With ωB97X-D3(BJ), we obtain for gaseous ZrCl(OH)3⁺ (doublet, cation of: chlorotrihydroxozirconium) (remark: a structure keeps a stray imaginary mode) a zero-point energy of 1.064 eV and a highest harmonic wavenumber of 3921 cm-1.

Calculations on the etch step (*Si)2(*SiH)Si(OH) + HCl(g) → (*Si)2(*SiH)SiCl + H2O(g) (HCl replacing OH) on (2×1)-reconstructed Si(100) with OH/H-capped dimers (one of each per dimer), every OH on the same side of the row (1.18 nm² slab cell) with HSE06-D3(BJ)//r²SCAN+rVV10 (remark: not checked against measurements) yield an adsorption energy before reaction (negative if bound) of -0.52 eV, a reaction energy (from the separated reactants to the separated products) of -0.29 eV, a reaction energy (from the separated reactants to the adsorbed products, before desorption) of -0.73 eV and a desorption energy of the gaseous product of 0.43 eV.

Calculations on tetragonal (P42/nmc) HfO2 with uncompensated vacancies on 1.56% of the O sites (stress-free, Hf32O63 cell) with r2SCAN meta-GGA (remark: not checked against measurements) yield a shortest edge of the pseudocubic cell of 5.055 Å, a middle edge of the pseudocubic cell of 5.055 Å and a longest edge of the pseudocubic cell of 5.196 Å.

Calculations on the aqueous cleavage of the Si-O bond of Si(OH)2(O⁻)-OSiH3 (a cluster model of SiO2 in an alkali) by water (helped by H3PO4) (3 additional explicit water molecules, 1 M etchant, associative mechanism) with LC-ωPBE-D3(BJ)/SMD//B3LYP-D4 (remark: this method missed its lab check) yield a Gibbs energy barrier at 25 °C (largest rise from the reactants or any minimum reached first) of 57.9 kJ/mol and a log10 of the Eyring rate per bond in s⁻¹ (25 °C, 1 mol/L of etchant) of 2.6.

With r²SCAN+rVV10, we obtain for AsH$_{3}$ on OH-terminated 4H-SiC(0001), all top-layer Si dangling bonds capped by OH (molecular adsorption, coverage 1.02 nm⁻²) (remark: not checked against measurements; an idealized termination) an adsorption energy (negative if bound) of -0.21 eV.

With PBEsol on rescaled r²SCAN geometries, we obtain for a free-standing 1.26 nm diameter [100] nanowire of WSi2 in I4/mmm (30 atoms per repeat, as W10Si20) (remark: this method missed its lab check on elements' work functions) a work function of 4.66 eV.

With r²SCAN+SOC, we obtain for Li$_{2}$Pd in #191 (remark: not checked against measurements; the lattice has imaginary phonons at 295 K in one or more functionals) a ballistic conductance per area (across the (0001) plane) of 0.829 ×10¹⁵ S/m², a ballistic conductance per area (across the (10-10) plane) of 0.412 ×10¹⁵ S/m², a ballistic conductance per area (across the (11-20) plane) of 0.398 ×10¹⁵ S/m², a ballistic conductance per area (across the (10-11) plane) of 0.715 ×10¹⁵ S/m² and a ballistic conductance per area (mean over all planes) of 0.586 ×10¹⁵ S/m².

Calculations on the reactant complex of the gas-phase reaction Hf(CH3O)3Cp + SiF(OH)(OSiH3)2 → Hf(OSiF(OSiH3)2)(CH3O)3 + CpH (singlet; second reactant: a molecular model of a silanol beside a fluoride; surface modeled: silica) with r²SCAN-D4//ωB97X-D3(BJ) (remark: not checked against measurements) yield an enthalpy at 298 K relative to the separated reactants of -62.9 kJ/mol.

With HSE06-D3(BJ)//r²SCAN+rVV10 with a ωB97M-V cluster correction, we obtain for the etch step (*Ge)3GeH + HF(g) + HF(g) → (*Ge)3GeF + HF(g) + H2(g) (HF replacing H, with a second HF as the proton's relay) on hydrogen-terminated germanium (111) with one Ge-H bond per top-layer atom (A$_{cell}$ = 1.25 nm²) (remark: r2SCAN+rVV10 missed its lab check on barriers) an activation barrier (from the adsorbed state) of 1.46 eV, a transition-state energy (relative to the separated reactants) of 1.03 eV and a reverse barrier (from the adsorbed products) of 1.80 eV.

Calculations on Hf$_{0.5}$Zr$_{0.5}$O$_{2}$ (polar orthorhombic Pca2₁) doped with Gd on 6.25% of the cation sublattice and charge-balanced by vacancies on 1.56% of O sites (fully relaxed, one Hf$_{15}$Zr$_{15}$Gd$_{2}$O$_{63}$ special quasirandom structure (SQS), single-domain, x_1 along the long axis and x_3 along P, with P referenced to fluorite) with r2SCAN meta-GGA (remark: not checked against measurements) yield a piezoelectric constant d33 of -1.9 pm/V, a piezoelectric constant d31 of -3.0 pm/V, a piezoelectric constant d32 of -2.6 pm/V, a piezoelectric constant d15 of -3.4 pm/V, a piezoelectric constant d24 of 7.6 pm/V and a piezoelectric constant d33,f of a clamped film (along c) of -3.61 pm/V.

Calculations on the cleavage of the Si–O bond by aqueous HF$_{2}$⁻ in the Si(OSiH$_{3}$)$_{2}$Cl-OSiH$_{3}$ cluster model of SiO$_{2}$ (3 additional explicit water molecules, 1 M etchant, associative mechanism) with B3LYP-D4/C-PCM (remark: this method missed its lab check) yield a Gibbs energy rise at 25 °C (between the two points that set ωB97M-V's barrier) of 70.5 kJ/mol.

Calculations on a C atom (bonded to 3 H and C; C-C 1.49 Å) of gaseous 4-methylamino-3-penten-2-one (Hacnac) (single molecule in vacuum) with RPBE ΔSCF on r²SCAN+rVV10 geometries yield a core-level C 1s binding energy (from the vacuum level, calibrated to one measured line) of 291.02 eV and a core-level C 1s binding-energy shift (relative to C bonded to 4 H in gaseous CH4) of 0.18 eV.

With transition-state theory on rev-vdW-DF2//r²SCAN+rVV10, we obtain for the reaction Ru(tmm)(CO)3 → Ru(tmm)(CO)2* + CO (Ru(tmm)(CO)3 = tricarbonyl(trimethylenemethane)ruthenium) at a full inhibitor layer of 1,2,4-triazole (bound by triazole + OH* → C2H2N3* + H2O; 3.4 per nm²), less one molecule per cell, on amorphous SiO$_{2}$ with 4.1 OH/nm² (1.45 nm² surface unit cell, gas-phase pressure of 10 Pa) (remark: not checked against measurements; one patch of a glass that a learned potential made; the slab has a lower form; with estimated vibrations) a log10 of the net rate per site in s⁻¹, ignoring competing reactions (150 °C) of -18.8, a log10 of the net rate per site in s⁻¹, ignoring competing reactions (250 °C) of -15.5 and a log10 of the net rate per site in s⁻¹, ignoring competing reactions (350 °C) of -13.3.

With HSE06 on r²SCAN+rVV10 geometries, we obtain for 3-layer WSe$_{2}$ with AbA CaC AbA stacking (notation starts at the bottom, capitals mark anions, subject to a perpendicular field D/ε0, positive when directed upward, structure kept fixed) (remark: not checked against measurements) an out-of-plane electronic polarizability per area over ε0 (slope of the potential step against the field) of 16.50 Å.

Calculations on the reaction O-H* + MoCl5 → O-MoCl4* + HCl at a full inhibitor layer of bis(dimethylamino)dimethylsilane (bound by SiMe2(NMe2)2 + H* → SiC4H12N* + C2H7N; 1.4 per nm²), less one molecule per cell, on Cu$_{2}$O(100) with 5.6 bridging OH per 100 Å² (model for the native oxide on copper) (in-plane cell area 1.43 nm²) with rev-vdW-DF2//r²SCAN+rVV10 (remark: not checked against measurements) yield a transition-state energy (relative to the separated reactants) of -1.67 eV, an activation barrier (from the adsorbed state) of 0.51 eV, a shift of the transition-state energy by the inhibitor (inhibited less uninhibited surface, each at its best site) of -0.18 eV, a reaction energy (from the separated reactants to the adsorbed products) of -2.10 eV and a reaction energy (from the separated reactants to the separated products) of -1.79 eV.

Calculations on Br⁺ fragment ion production via e⁻ + AsFBr → AsF + Br⁺ + 2e⁻ in the gas phase with CCSD(T)//ωB97X-D3(BJ) (remark: not checked against measurements) yield a thermochemical threshold energy at 0 K of 14.31 eV.

Calculations on the gas-phase dissociative ionization e⁻ + CH2C≡CH → CHCCH⁺ + H + 2 e⁻ (parent molecule: propargyl radical) with CCSD(T)//ωB97X-D3(BJ) (remark: not checked against measurements) yield a thermochemical threshold energy at 0 K of 13.09 eV.

Calculations on interstitial Al in zinc-blende GaAs in F-43m (charge +3, no free-carrier scattering, 1e20 defects/cm³) with PBEsol (partly with r²SCAN force constants) + T-matrix and Boltzmann transport (remark: the same calculation in r2SCAN missed its lab check on dopants that give free carriers; the defect's scattering is probably a little low) yield a mean phonon-defect scattering rate (0.5 THz) of 0.014 ns⁻¹, a mean phonon-defect scattering rate (1 THz) of 0.45 ns⁻¹, a mean phonon-defect scattering rate (1.5 THz) of 16 ns⁻¹, a mean phonon-defect scattering rate (2 THz) of 74 ns⁻¹, a mean phonon-defect scattering rate (3 THz) of 56 ns⁻¹ and a mean phonon-defect scattering rate (4 THz) of 310 ns⁻¹.

Calculations on Al/Ru-terminated RuAl(110) with additional Al adatoms on top (slab cell with a surface area of 1.01 nm²) with optB88-vdW//rev-vdW-DF2 (remark: not checked against measurements; at best metastable in rev-vdW-DF2) yield a mean formation energy per adsorbate (13.8 per nm², against Al(s)) of -0.69 eV.

With ωB97X-D3(BJ), we obtain for gaseous Se(SiMe3)2⁺ (doublet, cation of: bis(trimethylsilyl)selenium) a Se-Si distance (center to ligand) of 2.384 Å and a Si-Se-Si angle of 107 degrees.

With r²SCAN+rVV10, we obtain for a shorted capacitor of wurtzite Al0.67Sc0.33N (0001) between Ti-ended TiN(111) electrodes (6 cation planes thick, ordered alloy with zigzag chains of the rarer cation, rock-salt TiN strained to fit the film, abrupt single-domain model, at the interface that the polarization points away from) (remark: not checked against measurements; the electrode is strained by up to 5.6%) an areal density of contacts from the film's N to the electrode's Ti of 25.3 per nm², a shortest length of contacts from the film's N to the electrode's Ti of 2.19 Å, a mean length of contacts from the film's N to the electrode's Ti of 2.30 Å, an areal density of contacts from the film's Al to the electrode's Ti of 14.5 per nm², a shortest length of contacts from the film's Al to the electrode's Ti of 2.64 Å and a mean length of contacts from the film's Al to the electrode's Ti of 2.87 Å.

Calculations on a Zn atom (bonded to 5 O at 1.99 to 2.20 Å) in melt-quenched amorphous InGaZnO$_{4}$ (quench rate 3 K/ps) (pristine, quenched model 1) with r²SCAN with semicore states (remark: such values missed their lab check; a learned potential made the glass) yield a quadrupole coupling C_Q of ⁶⁷Zn of -12.4 MHz.

With HSE06 hybrid DFT, we obtain for Vac$_{Si}$ in hafnon (hafnium(IV) silicate) (charge 0, spin 1, about C1 symmetry, nucleus: O with 1 O at 1.21 Å and 2 Hf at 2.39 to 2.64 Å, 1.21 Å from the atom with the most spin) (remark: a lower, rearranged state exists; the state is in doubt) an isotropic ¹⁷O hyperfine coupling a of -32.2 MHz, an axial ¹⁷O hyperfine coupling b (A∥ = a + 2b) of 35.5 MHz, a quadrupole coupling eQVzz/h of ¹⁷O of -10.6 MHz, a field-gradient asymmetry η of 0.24, a net spin on the atom (in its Voronoi cell) of 0.765 electrons and a net s spin on the atom (in its PAW sphere) of 0.012 electrons.

Calculations on the reaction of SiCl$_{4}$ with HN(CH$_{3}$)$_{2}$ to form SiCl$_{3}$N(CH$_{3}$)$_{2}$ and HCl in the gas phase with transition-state theory with Eckart tunneling on ωB97M-V//ωB97X-D3(BJ) (remark: this method missed its lab check on rates) yield a log10 of the reaction probability per collision (100 °C, high-pressure limit) of -10.0, a log10 of the reaction probability per collision (200 °C, high-pressure limit) of -9.1, a log10 of the reaction probability per collision (300 °C, high-pressure limit) of -8.4 and a log10 of the reaction probability per collision (400 °C, high-pressure limit) of -7.9.